r2SCAN gives Al4NiGdGe2 in R-3m (remark: doubtful) a degree of spin polarisation around EF of 5.25 %.

PBEsol gives a thin film exposing the (110) face of ordered MgZr0.5Ti0.5 (about 8 Å thick, with Li for the outermost Mg) a degree of spin polarisation around EF of 0.89 % and a largest local magnetic moment (spin contribution) of 0.738 Bohr magnetons.

HISS predicts that Co4Y2Si3P in P4mm (remark: doubtful: the average over energy may be far from the value at the Fermi level itself, and can even change the other way) has a degree of spin polarisation around EF of 3.11 %.

PBEsol gives the (110) surface of VCu3O6 in Cmc21 (13.2 Å film) (remark: doubtful: two programs disagree under PBEsol) a degree of spin polarisation around EF of -12.34 %.

PBEsol predicts that a (101)-oriented surface of MnCaSb2 in P4/nmm (4.0 Å film) (remark: not the ground state; doubtful) has a degree of spin polarisation around EF of -13.91 %.

r2SCAN gives Co_Al (site 2 of 2) in D022 vanadium trialuminide in I4/mmm (1 in 27) a degree of spin polarisation around EF of -37.55 %, a total spin moment per cell of 4.295 Bohr magnetons and a largest local magnetic moment (spin contribution) of 1.324 Bohr magnetons.

HISS gives Mn_Ru in Pd7Ru in Fm-3m (1 in 4) a degree of spin polarisation around EF of -72.66 % and a largest local magnetic moment (spin contribution) of 4.719 Bohr magnetons.

PBEsol predicts that a thin film exposing the (0001) face of CuPd3 (about 9 Å thick, with Mn for the outermost Cu) has a degree of spin polarisation around EF of -3.85 % and a largest local magnetic moment (spin contribution) of 4.110 Bohr magnetons.

PBEsol predicts that a thin film exposing the (001) face of Ni2PtCo3 (about 10 Å thick) (remark: doubtful) has a degree of spin polarisation around EF of -78.73 %.

HSE06 gives a (110)-oriented surface of Co5Mn in P4/mmm (6.9 Å film) a degree of spin polarisation around EF of -5.62 % and a largest local magnetic moment (spin contribution) of 4.173 Bohr magnetons.

PBEsol gives a (100)-oriented surface of CuPtFe in Imm2 (5.4 Å film) (remark: doubtful) a degree of spin polarisation around EF of -60.58 %.

HSE12s gives Cu3Ag2Co2 in Cm (remark: doubtful: the run may have ended in a false, metastable or unconverged electronic or spin state) a degree of spin polarisation around EF of -15.68 % and a largest local magnetic moment (spin contribution) of 2.040 Bohr magnetons.

HSE06 gives a (111) film of DyAl3 (about 7 Å thick, with La for the outermost Dy) (remark: doubtful) a degree of spin polarisation around EF of -0.36 %.

PBEsol predicts that In4Eu in C2/m has a degree of spin polarisation around EF of 35.30 % and a largest local magnetic moment (spin contribution) of 6.885 Bohr magnetons.

PBEsol gives a (100)-oriented surface of PtEuGe3 in I4mm (6.7 Å film) a degree of spin polarisation around EF of 62.19 % and a largest local magnetic moment (spin contribution) of 6.784 Bohr magnetons.

PBEsol gives Ag_V (site 3 of 3) in pentavanadium octasulfide (V5S8) in C2/m (1 in 10) (remark: doubtful) a degree of spin polarisation around EF of 13.87 %, a total spin moment per cell of 0.709 Bohr magnetons and a largest local magnetic moment (spin contribution) of 0.977 Bohr magnetons.

PBEsol predicts that Fe_Cu in ZnCuBa2 in P63/mmc (1 in 8) (remark: doubtful) has a degree of spin polarisation around EF of -7.71 % and a total spin moment per cell of 2.212 Bohr magnetons.

HSE12s gives the (101) surface of Co2CuAl3 in P4/mmm (8.1 Å film) a degree of spin polarisation around EF of 6.33 % and a largest local magnetic moment (spin contribution) of 1.858 Bohr magnetons.

r2SCAN gives a (110)-oriented surface of Au5Co in P4/mmm (8.1 Å film) (remark: doubtful) a degree of spin polarisation around EF of -30.17 %.

r2SCAN+rVV10 predicts that a (100)-oriented surface of NiPtCoFe in I-4m2 (3.7 Å film) (remark: doubtful) has a degree of spin polarisation around EF of -74.19 %.

r2SCAN predicts that La_Ba (6-fold site) in barium chromate(V) (Ba3Cr2O8) in R-3m (1 in 6) has a degree of spin polarisation around EF of 99.97 %, a total spin moment per cell of 5 Bohr magnetons and a largest local magnetic moment (spin contribution) of 1.247 Bohr magnetons.

HSE06 gives Fe_Mg in Sc3MgS in Pm-3m (1 in 8) a degree of spin polarisation around EF of 2.44 %, a total spin moment per cell of 1.565 Bohr magnetons and a largest local magnetic moment (spin contribution) of 3.824 Bohr magnetons.

PBEsol gives the (110) surface of Ti5Co3Al2 in P4/mmm (8.1 Å film) a degree of spin polarisation around EF of 0.61 % and a largest local magnetic moment (spin contribution) of 0.059 Bohr magnetons.

r2SCAN+rVV10 gives a (10-10)-oriented surface of GaIrV in P-62m (6.2 Å film) a degree of spin polarisation around EF of 23.87 % and a largest local magnetic moment (spin contribution) of 2.013 Bohr magnetons.

HSE06 predicts that the (100) surface of CaCo2Si2N in I4/mmm (3.7 Å film) (remark: doubtful) has a degree of spin polarisation around EF of 39.35 %.

PBEsol gives a thin film exposing the (001) face of Ir2O2F3 (about 11 Å thick (on the ordered crystal's own axes), with Br for the outermost F) a degree of spin polarisation around EF of 5.77 %.

PBEsol gives RuOsK2O6 in R-3m (remark: doubtful) a degree of spin polarisation around EF of 1.76 %.

PBEsol gives a (010)-oriented surface of CoFe4 in Fmmm (4.0 Å film) (remark: doubtful) a degree of spin polarisation around EF of -44.22 %.

r2SCAN gives Ni substituting for Pt (site 3 of 3) in Pt5Au in P4/mmm (5% Ni) a degree of spin polarisation around EF of -11.14 %, a total spin moment per cell of 4.184 Bohr magnetons and a largest local magnetic moment (spin contribution) of 1.141 Bohr magnetons.

PBEsol predicts that Hf5MnFe4 in P4/mmm (remark: doubtful) has a degree of spin polarisation around EF of -30.03 % and a largest local magnetic moment (spin contribution) of 0.463 Bohr magnetons.

r2SCAN+rVV10 predicts that Mn_Mo in cubic perovskite MoBaO3 (1 in 8) (remark: doubtful) has a degree of spin polarisation around EF of -1.72 %.

HSE06 predicts that a (010)-oriented surface of Al4Cu2Co in Cm (4.1 Å film) (remark: doubtful) has a degree of spin polarisation around EF of 29.54 %.